Calculated properties

Q: What does HSE06 give for an In2La6N(111) slab [Fm-3m, no. 225] (t_film = 11.6 Å)?
A: The E_vac − EF is 3.1 eV.

Task: estimate the PBEsol result for Pt_{Rh} in Al4Ni3Rh [P4/mmm, no. 123] (1 out of 4).
Answer: substitution energy E_sub 0.3 eV

Task: estimate the HISS+SOC result for La3NOS2 [C2/m, no. 12].
Answer: effective mass of electrons 0.90 mₑ

Task: estimate the PBEsol+DMFT result for a Cl2Co2O4Sr3(101) slab [I4/mmm, no. 139] (t_film = 3.8 Å).
Answer: maximum long-time d-shell magnetic moment in the paramagnetic phase 2.870 μB and largest instantaneous d-shell magnetic moment 2.905 μB

Task: estimate the DD-r2SCANH result for Ge_{Cd} in CdP2Si chalcopyrite (1 out of 10).
Answer: theoretical widest band gap in the vicinity of the Fermi level 0.913 eV and theoretical energy separation between the highest filled and lowest empty states 0.639 eV
In experiments on undoped CdP2Si (chalcopyrite, I-42d), the band gap is 2.2 eV (0 K).

Task: estimate the PET-OMat-S (machine-learned potential) result for a Sn4Ti6Y(10-11) slab [R-3m, no. 166] (t_film = 14.5 Å).
Answer: surface energy γ 1.5 J m⁻²

Task: estimate the r²SCAN result for V_{Na}^0 (6-fold site) in InNa3O8P2 [C2/m, no. 12] (42-site supercell).
Answer: average outward displacement of the defect's nearest neighbors 0.091 Å and maximum atomic displacement in the host lattice 0.234 Å

Q: What does r2SCAN+SOC give for V_{Y}^0 (next to 7 Pd, 6 Y and 1 Zn) in Pd2Y3Zn [P-3m1, no. 164] (36-site supercell)?
A: The electronic density of states near the Fermi level (within about 0.4 eV) is 0.644 states/eV per atom.